DFT results

1. amorphous In-Ga-O with In:Ga = 1:2, O atom (bonded to 3 In; 3.15 Å from the defect) at an O vacancy (charge +2; the missing O was bonded to 3 Ga; nearest metals Ga at 2.0 Å, Ga at 2.1 Å, Ga at 2.2 Å, In at 3.2 Å and Ga at 3.7 Å): LAK on r2SCAN geometries (remark: such values missed their lab check; a learned potential made the glass; includes a lasting rearrangement of the glass) ¹⁷O quadrupole coupling C_Q (eQV_zz/h) 5.13 MHz
2. amorphous In-Ga-O with In:Ga = 2:1, O atom (bonded to 3 In; 2.71 Å from the defect) at an O vacancy (charge +2; the missing O was bonded to 3 In; nearest metals In at 2.2 Å, In at 2.3 Å, In at 2.5 Å, In at 3.4 Å and In at 3.4 Å): DFT (r2SCAN) (remark: such values missed their lab check; a learned potential made the glass) ¹⁷O quadrupole coupling C_Q (eQV_zz/h) 6.65 MHz, asymmetry parameter η of the electric field gradient tensor 0.30
3. amorphous In-Ga-Zn oxide (In:Ga:Zn = 2:3:1), O atom (bonded to 2 Ga and 2 Zn at 1.90 to 2.15 Å), defect-free, quenched sample 8: LAK on r2SCAN geometries (remark: such values missed their lab check; a learned potential made the glass; the sign means little, as η is near 1) ¹⁷O quadrupole coupling C_Q (eQV_zz/h) -2.30 MHz
4. amorphous In-Ga-Zn oxide (In:Ga:Zn = 5:1:6), O atom (bonded to 3 In and 1 Zn; 2.38 Å from the defect) at interstitial H (charge -1; as a hydroxyl; nearest metals Zn at 2.3 Å, In at 2.5 Å, Ga at 2.8 Å, In at 3.0 Å and Zn at 3.2 Å): HSE06 on r2SCAN geometries (remark: such values missed their lab check; a learned potential made the glass; it may ionize in a larger cell; metals trap two of the electrons, and in HSE06 such forms are almost never as stable as charge +1; includes a lasting rearrangement of the glass) ¹⁷O quadrupole coupling C_Q (eQV_zz/h) 2.01 MHz
5. a-InGaZnO (In:Ga:Zn = 10:1:1), O atom (bonded to 4 In; 2.48 Å from the defect) at an O vacancy (charge 0; the missing O was bonded to 4 In; nearest metals In at 1.4 Å, In at 2.1 Å, In at 2.2 Å, In at 2.5 Å and In at 3.8 Å): LAK on r2SCAN geometries (remark: such values missed their lab check; a learned potential made the glass; it may ionize in a larger cell) ¹⁷O quadrupole coupling C_Q (eQV_zz/h) -1.72 MHz
6. amorphous In-Ga oxide (In:Ga = 1:5), O atom (bonded to 3 Ga at 1.86 to 2.20 Å), defect-free, quenched sample 8: r2SCAN with semicore states (remark: such values missed their lab check; a learned potential made the glass) ¹⁷O quadrupole coupling C_Q (eQV_zz/h) 3.27 MHz
7. a-InGaZnO (In:Ga:Zn = 1:4:1), O atom (bonded to 2 Ga and 1 Zn; 2.89 Å from the defect) at an O vacancy holding one H (charge +1; as H on metal; the missing O was bonded to 1 In, 2 Ga and 1 Zn; nearest metals Ga at 1.8 Å, Zn at 2.1 Å, Ga at 2.3 Å, In at 2.4 Å and Ga at 3.5 Å): LAK on r2SCAN geometries (remark: such values missed their lab check; a learned potential made the glass) ¹⁷O quadrupole coupling C_Q (eQV_zz/h) 4.97 MHz
8. a-InGaZnO (In:Ga:Zn = 2:1:3), O atom (bonded to 2 In and 2 Zn at 1.98 to 2.21 Å), defect-free, melt-quenched sample 6: r2SCAN with semicore states (remark: such values missed their lab check; a learned potential made the glass) ¹⁷O quadrupole coupling C_Q (eQV_zz/h) 1.20 MHz
9. amorphous InGaZnO4 quenched at 270 K/ps, O atom (of a hydroxyl; neighbours Ga at 1.85 Å (which has 4 O), Zn at 2.00 Å (4 O); H at 0.974 Å; 0.97 Å from the defect) at interstitial H (charge +1; as a hydroxyl; nearest metals Ga at 2.4 Å, Zn at 2.5 Å, Ga at 3.2 Å, Ga at 3.3 Å and In at 3.4 Å): LAK on r2SCAN geometries (remark: such values missed their lab check; a learned potential made the glass) ¹⁷O quadrupole coupling C_Q (eQV_zz/h) -6.53 MHz, asymmetry parameter η of the electric field gradient tensor 0.49
10. a-InGaZnO (In:Ga:Zn = 3:2:1), O atom (bonded to 3 In and 1 Ga; 3.03 Å from the defect) at an O vacancy (charge 0; the missing O was bonded to 3 In and 1 Ga; nearest metals In at 1.9 Å, In at 2.1 Å, In at 2.4 Å, Ga at 2.4 Å and Ga at 3.7 Å): DFT (r2SCAN) (remark: such values missed their lab check; a learned potential made the glass; it may ionize in a larger cell) ¹⁷O quadrupole coupling C_Q (eQV_zz/h) -2.01 MHz, asymmetry parameter η of the electric field gradient tensor 0.54
11. amorphous In-Zn-O with In:Zn = 2:1, O atom (bonded to 3 In and 1 Zn; 2.51 Å from the defect) at interstitial H (charge -1; as H on metal; nearest metals Zn at 1.7 Å, In at 2.1 Å, In at 2.2 Å, In at 3.0 Å and In at 3.0 Å): DFT (r2SCAN) (remark: such values missed their lab check; a learned potential made the glass; usually not the lowest form at this charge) ¹⁷O quadrupole coupling C_Q (eQV_zz/h) -1.81 MHz, asymmetry parameter η of the electric field gradient tensor 0.65
12. amorphous In-Ga-Zn oxide (In:Ga:Zn = 1:3:6), O atom (bonded to 1 Ga and 3 Zn; 3.67 Å from the defect) at an O vacancy (charge +2; the missing O was bonded to 1 In and 3 Zn; nearest metals Zn at 2.2 Å, Zn at 2.2 Å, Zn at 2.3 Å, In at 2.4 Å and Zn at 3.0 Å): HSE06 on r2SCAN geometries (remark: such values missed their lab check; a learned potential made the glass; includes a lasting rearrangement of the glass) ¹⁷O quadrupole coupling C_Q (eQV_zz/h) -1.99 MHz